First-principles data

- oxygen vacancy near the GeO$_{2}$/Ge(001) interface, depth 0.8 Å in Ge (interface 2), site coordinated by 2 Ge: HSE06 (remark: one site in one model; not converged with the cell's size; this method missed its lab check) U_eff (q = -1) 0.11 eV
- CH$_{3}$CH(CH$_{3}$)NCHCNC(CH$_{2}$)CH$_{3}$(a) → CH$_{3}$CH(CH$_{3}$)NCHCNC(CH$_{2}$)CH$_{2}$(a) + H(a) on the Ni(111) facet: rev-vdW-DF2 r(C···H) of the scissile bond in the transition structure 1.44 Å, magnitude of the imaginary frequency at the transition state in the rigid-slab approximation 796 cm⁻¹, q$_{Bader}$(ads) at the TS -0.93 e, zero-point vibrational energy correction to the forward reaction barrier -0.13 eV
- formation of separated Ru(CO)$_{3}$(NH$_{3}$)⁻ and CO from the weakly bound fragment complex Ru(CO)$_{4}$(NH$_{3}$)⁻ in the gas phase: ωB97M-V//ωB97X-D3(BJ) (remark: not checked against measurements) energy of dissociation at 0 K 1.60 eV
- amorphous InGaZnO4 of low density (4.75 g/cm³), In atom (bonded to 5 O; 3.65 Å from the defect) at interstitial H (charge -1; as a hydroxyl; nearest metals Ga at 2.4 Å, Ga at 2.5 Å, Zn at 2.5 Å, Zn at 3.2 Å and In at 3.4 Å): LAK on r2SCAN geometries (remark: such values missed their lab check, which had only other elements; a learned potential made the glass; metals trap two of the electrons, and in HSE06 such forms are almost never as stable as charge +1; includes a lasting rearrangement of the glass; the sign means little, as η is near 1) ¹¹⁵In C_Q 260 MHz
- monoclinic hafnium dioxide, manganese on the hafnium site, total magnetic moment 3 μB for q = 0 and 4 μB for q = -1: DD-r2SCAN (remark: such values missed their lab check) PL FWHM (0 K, electron capture, initial charge 0) 0.62 eV
- the aqueous cleavage of the Hf-O bond of HfF3-OSi(OH)3 (a cluster model of a silicate of Hf) by water, 3 further explicit waters, in pure water, hydrolysis: B3LYP-D4/C-PCM (remark: this method missed its lab check; rough, as its top isn't a saddle; the metal has fewer neighbors than in many solids, so may react far more easily than its film; the metal may hold too few waters; ωB97M-V's barriers on metals are below measured ones; forms with a further bridge, which can be much lower, were left out) ΔG at 25 °C from the lower to the upper of the two points defining the ωB97M-V barrier 65.0 kJ/mol
- Σ59 (553)[1-10] symmetric tilt grain boundary in rock-salt TaC: r2SCAN (remark: not checked against measurements) grain boundary formation energy 2.18 J/m², excess volume per unit area 0.29 Å
- polar orthorhombic HfO$_{2}$ (S.G. 29, Pca21), 1.56% O site vacancies, uncompensated, (001) film at +2% biaxial strain, Hf32O63 cell, lowest unconstrained path found for polarization reversal in 32 formula units: r2SCAN+rVV10 (remark: not checked against measurements; the path passes a structure below both polar states; the saddle is unconfirmed; its saddle is one of uniform reversal; a path that begins at a vacancy wasn't tried) polarisation switching barrier 30.0 meV per formula unit
- amorphous Al2O3 with 7.2 OH per nm², reaction O-H* + Mo(NtBu)2(NMe2)2 → O-Mo(NtBu)2(NMe2)* + HNMe2 (Mo(NtBu)2(NMe2)2 = bis(tert-butylimido)bis(dimethylamido)molybdenum) at a full inhibitor layer of (dimethylamino)trimethylsilane (bound by SiMe3(NMe2) + H* → SiC3H9* + C2H7N; 2.7 per nm²), less one molecule per cell,, 1.11 nm² cell: rev-vdW-DF2//r2SCAN+rVV10 (remark: not checked against measurements; crowded by its periodic images; from a constrained structure, not a true saddle; one patch of a glass that a learned potential made; the slab has a lower form; the true top may be higher) ΔE‡ (from the adsorbed state) 1.03 eV
- gas-phase dissociative ionization e⁻ + PH(NHMe)2 → P(NHMe)2⁺ + H + 2 e⁻: r2SCAN-D4//ωB97X-D3(BJ) (remark: not checked against measurements) thermodynamic threshold (T = 0 K) 8.74 eV
- 2H-MoTe2 (space group P63/mmc), interstitial Mg, with the pure elements as reservoirs: rev-vdW-DF2 with HSE06 band edges (remark: a lower state may be missing; not checked against measurements) ΔH$_{f}$ (E$_{F}$ = E$_{VBM}$ + E$_{g}$/2) 0.57 eV, equilibrium charge state for a mid-gap Fermi level 2 e
- silicon-I, arsenic–indium complex (As$_{Si}$–In$_{Si}$), charge 0, atom: Si with 3 Si at 2.34 to 2.37 Å and 1 As at 2.39 Å, 2.4 Å from the defect: r2SCAN ΔSCF (remark: such values missed their lab check; one k-point can split like atoms by about 0.3 eV; the frozen core may make Si's shifts 10 to 20% too large) E$_{B}$(Si 2p) − E$_{B}$(Si 2p, perfect crystal) 0.45 eV, initial-state contribution to the Si 2p core-level shift relative to the perfect crystal 0.48 eV, final-state relaxation contribution to the Si 2p BE shift from the perfect-lattice value -0.03 eV
- pre-reactive complex in the gas-phase insertion reaction of SiCl(CH$_{3}$)$_{3}$ with SiH$_{2}$ to give CH$_{3}$Si(CH$_{3}$)$_{2}$SiH$_{2}$Cl, multiplicity: singlet: ωB97X-D3(BJ) length of the Si–Cl bond that is cleaved in the reaction 2.13 Å, Mayer bond order of the reaction's scissile Si–Cl bond 0.88, internuclear distance R(Si–Si) of the bond created by the reaction 3.73 Å, Si–Si Mayer bond order (bond formed in the reaction) 0.03, silicon–chlorine distance for the bond that the reaction forms 2.48 Å, Mayer bond order for the silicon–chlorine bond established in the course of the reaction 0.44
- I* + NH$_{3}$* → HI* + NH$_{2}$* on Si-terminated tetragonal MoSi$_{2}$(112): harmonic transition-state theory on RPBE//rev-vdW-DF2 log₁₀(k_−1/s⁻¹), reverse step, per site with θ = 1 for each reacting adsorbate, T = 300 °C 12.2
- Al$_{7}$BN$_{8}$ (space group Cm), lanthanum on the boron site, atomically ordered alloy: r2SCAN with HSE06 band edges + a polaron self-interaction correction (remark: the carriers may be the host's own; such peaks were too low in GaN) luminescence band maximum for radiative capture of an electron by the defect with charge +1 3.93 eV
- an adlayer of HCOO on Pt(111), 1.29 nm² cell: rev-vdW-DF2 work function at a coverage of 7.8 per nm² 4.68 eV, adsorbate Bader charge, averaged over the adlayer, at 7.8 adsorbates/nm² -0.42 e, work function at a coverage of 8.6 per nm² 5.79 eV, adsorbate Bader charge, averaged over the adlayer, at 8.6 adsorbates/nm² -0.40 e, work function at a coverage of 9.3 per nm² 6.62 eV, adsorbate Bader charge, averaged over the adlayer, at 9.3 adsorbates/nm² -0.38 e
- Al$_{5}$W (space group P6$_{3}$22), W_Al antisite paired with an Al interstitial, energetically most favorable configuration among those sampled: PBEsol + dilute-defect thermodynamics with r2SCAN vibrations (remark: not checked against measurements) log10 of the equilibrium defect concentration per lattice site at 400 °C in the stoichiometric crystal -39.1, log10 of the equilibrium defect site fraction (per lattice site) at 400 °C, 0.2 at.% Al excess -45.6, log10 of the equilibrium defect site fraction (per lattice site) at 400 °C, 0.2 at.% W excess -32.4
- polar orthorhombic ZrO$_{2}$ (space group 29) with a cation-site Ce fraction of 6.25%, epitaxially strained to the (001) plane of the polar phase at -1% biaxial strain, in its own lowest-energy orientation, single Zr$_{30}$Ce$_{2}$O$_{64}$ SQS: LDA (remark: not checked against measurements) total energy relative to the ferroelectric orthorhombic (Pca2_1) film 0.0 meV per formula unit
- HfO$_{2}$:Gd (Pca2₁, 6.25% cation-site substitution, 1.56% of O sites vacant for charge balance), (111) film, -3% biaxial strain, Hf$_{30}$Gd$_{2}$O$_{63}$ SQS cell, single domain, axis 1 = long axis, axis 3 ∥ P (fluorite reference): r2SCAN+rVV10 clamped-ion piezoelectric constant e33 0.59 C/m2, ionic contribution to the piezoelectric coefficient e33 -2.66 C/m2, clamped-ion elastic stiffness C33 481 GPa
- gas-phase dissociative ionization e⁻ + SbMe2(NHMe) → SbMe2⁺ + NHMe + 2 e⁻: ωB97M-V//ωB97X-D3(BJ) (remark: not checked against measurements) thermodynamic threshold (T = 0 K) 9.95 eV
- SiO$_{2}$(101) (α-cristobalite, single SiOH: 4.9 nm⁻²), C atom (in C9H23HfN2O; bonded to H, O and 2 C) of the adsorbed product of the step O-Hf(NEtMe)3* + iPrOH → O-Hf(NEtMe)2(OiPr)* + HNEtMe (earlier: Hf(NEtMe)4 binds at O-H and loses NEtMe as HNEtMe), areal coverage of 0.61 per square nanometer: r2SCAN+rVV10 (remark: the product may have lower forms) r(C-H) 1.10 Å, r(C-O) 1.43 Å, length of the C–C bond 1.52 Å, vertical offset Δz from the highest non-H atom of the pre-adsorption surface 2.0 Å
- gaseous CuC10H21N2, the monomer of Cu2(C10H21N2)2 (C10H21N2 has SMILES CCC(C)N=C(C)[N-]C(C)CC), from the crystal with space group C2/c, 2 formula units per primitive cell, an ordered model of a disordered crystal: rev-vdW-DF2 dipole moment μ 0.53 D, harmonic frequency of the softest vibrational mode 10 cm⁻¹
- isolated neutral P–Te atom pair, pair potential normalized to the Coulomb repulsion of the bare nuclei, lowest electronic state obtained: scalar-relativistic r2SCAN (remark: not checked against measurements) screening function of the repulsive pair potential at 2 Å -0.000407, screening function of the repulsive pair potential at 2.2 Å -0.000621
- Br loss from Ta(NH$_{3}$)Br* to give Ta(NH$_{3}$)* and Br* on the N-terminated (10$\bar{1}$1) facet of epsilon-TaN: r2SCAN+rVV10//rev-vdW-DF2 (remark: this method puts whole depositions too far uphill) reaction energy at infinite separation of the adsorbed species 0.09 eV